At the r²SCAN+rVV10 level, Si2Te3 (space group P-31m) shows a phonon mean free path at 50% cumulative lattice thermal conductivity at room temperature (BTE, r2SCAN) of 48.4 nm and a four-phonon scattering rate of heat-carrying phonons normalized to their total rate at room temperature (Boltzmann equation, r2SCAN functional) of 4.8 %. At the DFT (r2SCAN) level, strontium fluoroapatite (space group P63/m, no. 176) shows a modulus of elasticity in shear of 43 GPa and an E-modulus of 110 GPa. According to Boltzmann equation in r²SCAN, with K's mass set to 133, K3Ca2BiO6 (space group C2/m, no. 12) (temperature: 300, mass of: K, mass: 133.0) has a coherence fraction κC/(κP + κC) at room temperature from r2SCAN BTE calculations with one element's mass modified of 6.10 %, a four-phonon contribution to the total scattering rate of heat-carrying phonons at room temperature with one element's mass modified (BTE, r2SCAN) of 13.4 %, a mean free path Λ50 at which the normalized cumulative κ_lat reaches 0.5 (r²SCAN BTE, one element's mass modified, T = 300 K) of 19.8 nm, a BTE-calculated LTC along the a axis at room temperature using r2SCAN with one element assigned a different mass of 3.12 W m⁻¹ K⁻¹, a b-direction κph at room temperature from the Peierls–Boltzmann equation at the r²SCAN level, with one element assigned a different atomic mass of 2.83 W m⁻¹ K⁻¹ and a c-axis lattice thermal conductivity at room temperature from the Boltzmann transport equation in r2SCAN with the atomic mass of one element altered of 2.77 W m⁻¹ K⁻¹. According to DFT (r2SCAN), AcPt3 (space group Pm-3m, no. 221) has a net spin moment of 0.0 μB per atom. According to DFT (r2SCAN), the (0001) surface of ilmenite-type ZnGeO3 (space group R-3) has an ionization potential (semilocal DFT) of 6.71 eV and a CBM depth below vacuum (semi-local functional) of 3.51 eV. According to r²SCANh, RaTi5O11 (space group P21/c, no. 14) has a cell volume per atom of 12 Å^3/atom. According to B3LYP, ordered AgAlSe0.5S1.5 (space group C2, no. 5) has a theoretical electronic band gap of 3.1 eV. At the HSE06 with spin-orbit coupling where it matters, averaged at 300 K level, stannic sulfide (space group Fd-3m, no. 227) shows a ⟨mh*⟩ (HSE06) of 0.82 m₀. According to hybrid DFT (HSE06), TmRuPO (space group P4/nmm, no. 129) (remark: 4f levels left out) has a theoretical electronic band gap of 0.0 eV. At the derived from AMSET without the carriers' screening of phonons (r²SCAN's bands fitted to HSE06's, with spin-orbit coupling), and from the phonons' Boltzmann equation (r²SCAN) level, rocksaline MgMoN2 shows a peak p-type ZT at 900 K with the lattice thermal conductivity scaled from 300 K of 0.074. According to HSE06, on the structure from r²SCAN+rVV10, of the electrons alone, at long wavelengths, palladium phosphide sulfide (space group Pbcn, no. 60) has a HSE06 birefringence of 0.879 and a n (HSE06) of 3.215. According to DFT (r2SCAN), PdCd2In (space group P63/mmc, no. 194) has a majority-minus-minority spin polarisation of the current of 0.00 %, a smallest principal plasma frequency of 4.70 eV, an intraband plasma frequency maximised over crystal directions of 7.08 eV, a ρλ product of 14.1 10⁻¹⁶ Ω m², a ρ × λ (best axis) of 12.0 10⁻¹⁶ Ω m² and a ρλ along the worst axis of 21.8 10⁻¹⁶ Ω m². At the DFT (PBEsol) level, La3CoGa10 (space group Immm, no. 71) shows a crystal density of 7.01 g/cm³, a formation energy ΔEcp relative to the most competing phases of 11 meV per atom and a N(EF) of 0.44 per eV per atom. Experimentally, GaSe (phase not stated) has an electronic permittivity of 6.55. According to DFT (r2SCAN), 4H-gallium monoselenide has a high-frequency dielectric constant ε∞ (r2SCAN) of 6.76. According to Boltzmann equation in PET-OMAD, on a structure that the potential relaxed and DFT didn't, tantalum oxide nitride (space group P21/c, no. 14) (temperature: 300) has a mean lattice thermal conductivity κL at room temperature (BTE, machine learning potential) of 23.44 W m⁻¹ K⁻¹, a largest principal value of the lattice thermal conductivity tensor at room temperature (machine learning interatomic potential, phonon BTE) of 25.29 W m⁻¹ K⁻¹, a smallest eigenvalue of κ_lat (ML potential, phonon BTE, T = 300 K) of 21.12 W m⁻¹ K⁻¹, a lattice thermal conductivity anisotropy ratio κ_max/κ_min at room temperature (BTE, machine-learned potential) of 1.20, a direction-averaged LTC in the isotopically pure limit at room temperature (MLP-based phonon BTE) of 23.45 W m⁻¹ K⁻¹ and a mean ratio of phonon linewidth to phonon frequency at room temperature from the Boltzmann equation with MLIP force constants of 0.95 %. According to rev-vdW-DF2, YBiO3 (space group R3c, no. 161) has a net spin moment of 0.0 μB per atom. According to B3LYP, Ti2SiO6 (space group P-31m, no. 162) has an E_f of -2.9 eV atom⁻¹. According to DFT (r2SCAN), the (110) surface of antiperovskite Nd3PbN (space group Pm-3m) has a specific surface energy of 1.0 J/m2. According to r²SCAN+U, CaFeV(P2O7)2 (space group P1, no. 1) (remark: the magnetic order is undecided) has a max. atomic moment of 4.04 Bohr magnetons, a volume magnetization μ0M of 0.13 T and a magnetic energy difference ΔE = E_other − EFM (lowest-energy other order) of -3 meV per magnetic atom. According to ensemble Monte Carlo (on r²SCAN's valleys corrected by HSE06, with an input set by hand), BaYCuSe3 (space group Cmcm, no. 63) (bands: hse06, direction: fastest, kelvin: 300, field: 100, length: 50, mass: 0.4) (remark: with an input chosen by hand) has an average electron transit velocity for the first 50 nm traveled in a 100 kV/cm field of 0.50 10⁷ cm/s and an electron drift mobility in the field direction from Monte Carlo simulation of 53 cm2/V·s. According to DFT (r2SCAN), Ag2GaBS4 (space group I-4, no. 82) has a κL along a at room temperature (BTE, r2SCAN) of 1.04 W m⁻¹ K⁻¹, a phonon thermal conductivity along b at room temperature from r²SCAN Boltzmann transport calculations of 1.04 W m⁻¹ K⁻¹, a κL,c(300 K) from DFT (r2SCAN) + phonon BTE of 0.80 W m⁻¹ K⁻¹, a phonon mean free path at 50% cumulative lattice thermal conductivity at room temperature (BTE, r2SCAN) of 6.9 nm, an average lattice thermal conductivity κL at room temperature without isotope scattering (Boltzmann transport equation, r2SCAN) of 0.97 W m⁻¹ K⁻¹ and a four-phonon scattering rate of heat-carrying phonons normalized to their total rate at room temperature (Boltzmann equation, r2SCAN functional) of 29.1 %. According to DFT (r2SCAN), the (021) surface plane of lithium metatitanate (space group C2/m, no. 12) has a specific surface energy of 0.9 J/m2. At the r²SCANh level, InB3O6 (space group C2, no. 5) shows a net spin moment of 0.0 μB per atom. At the DFT (r2SCAN) level, LaRhGa4Ge2 (space group P4/mmm) shows a relative spread of the superconducting gap over the Fermi surface (r2SCAN, with any SOC correction) of 23 %, a r2SCAN London penetration depth λL in the clean limit, including any SOC correction of 68 nm, a clean-limit coherence length (r2SCAN, with any SOC correction) of 185 nm, a λep⟨(ħω)²⟩ in r²SCAN, including any correction for spin–orbit coupling of 131 meV² and an α²F-weighted log-average phonon energy from r2SCAN, including any correction for SOC of 9.6 meV. According to full matrix elements in PBEsol, on HSE06's bands, pyrite-type CdS2 (space group Pa-3, no. 205) has a mobility of holes computed using the full matrix elements of 38 cm2/V·s. According to r²SCAN, from the Fermi surface, Sc5Si2Sb2 (space group Cmce, no. 64) has an average unscreened plasma frequency of 1.89 eV. At the r²SCAN, with HSE06's ε∞ level, Li2MnSnSe4 (space group I-4) shows a largest squared coupling factor of the longitudinal thickness mode of 0.4 %, a largest g33 over all crystal orientations of 49.9 mV m/N, a (e31,f²/ε)_max of 0.2 GPa and a maximum thickness-shear mode (TSM) coupling k² of 1.0 %. At the DFT (r2SCAN) level, As2TeSe2 (space group C2/m) shows a modulus of elasticity in shear of 12 GPa and an E-modulus of 30 GPa. According to r²SCAN with the gap of HSE06, with independent particles, stannic selenide (space group I-42d, no. 122) has a max. principal RI (λ = 1310 nm) of 2.80. Measurements on PbO2 (P42/mnm) find a cohesive energy of 3.34 eV per atom (heats of formation). Measurements on PbO2 (plattnerite (tetragonal), P42/mnm) find a density of 9.4 g/cm³. At the DFT (r2SCAN) level, pyrite-type plumbic oxide (space group Pa-3, no. 205) shows a crystal density of 10.28 g/cm³, a formation energy ΔEcp relative to the most competing phases of 35 meV per atom, an atomization energy per atom of 3.76 eV atom⁻¹ and a N(EF) of 0.04 per eV per atom. According to DFT (r2SCAN), NiUSe3 (space group Pnma, no. 62) has a compression modulus of 66 GPa. According to r²SCAN+rVV10, Pr4BiTe3 (space group I4/mmm, no. 139) has a cell volume per atom of 33 Å^3/atom.